Formula	Symmetry	Case	Functional	Surface energy [J/m2]
MgGa2GeN4	#31	(230) facet	r2SCAN+rVV10	2.05
TiCuSi	#62	(210) facet	r2SCAN	1.78